DFT results

hybrid DFT (HSE06) gives BaPbBO3Br (P3, #143) (+1.2% isotropic strain within the (0001) plane) a theoretical VBM–CBM gap of 5.17 eV.
revTPSS gives Mg3Hg3Se5Te (P3m1, #156) (keeping the Cd3Hg3Se5Te lattice) a theoretical VBM–CBM gap of 0.00 eV.